Calculated properties

Cu monomer on Ru(0001) with a quarter of the first-layer atoms replaced by Ge; transition-state theory on RPBE with PBEsol's prefactor (remark: not checked against measurements; the added element's arrangement is assumed); hop frequency per pathway in the easiest direction at 25 °C 7.3e+07 s⁻¹; hop frequency per pathway in the easiest direction at 100 °C 5.5e+08 s⁻¹; hop frequency per pathway in the easiest direction at 250 °C 5.5e+09 s⁻¹; hop frequency per pathway in the easiest direction at 400 °C 2e+10 s⁻¹
one Ru adatom on 0.25 ML N/Cu(100); transition-state theory on RPBE (remark: not checked against measurements; the added element's arrangement is assumed; the prefactor is assumed, and may be tenfold off); hop frequency per pathway in the easiest direction at 25 °C 0.038 s⁻¹; hop frequency per pathway in the easiest direction at 100 °C 34 s⁻¹; hop frequency per pathway in the easiest direction at 250 °C 86000 s⁻¹; hop frequency per pathway in the easiest direction at 400 °C 7.1e+06 s⁻¹
single Ru adatom on a 1-ML pseudomorphic Au overlayer on W(110); transition-state theory on PBEsol with r²SCAN+rVV10's prefactor (remark: not checked against measurements; the added element's arrangement is assumed); hop frequency per pathway in the easiest direction at 25 °C 2900 s⁻¹; hop frequency per pathway in the easiest direction at 100 °C 180000 s⁻¹; hop frequency per pathway in the easiest direction at 250 °C 2e+07 s⁻¹; hop frequency per pathway in the easiest direction at 400 °C 2.8e+08 s⁻¹